| crystal | functional | remark | reaction energy (each species adsorbed separately) [eV] |
|---|---|---|---|
| cyclo[CH(CH3)CH2CH2CH2CH2](ads) → cyclo[C(CH3)CH2CH2CH2CH2](ads) + H(ads) on Al-terminated ZrAl3(110) (D0_23 structure) | rev-vdW-DF2 | not checked against measurements | 0.23 |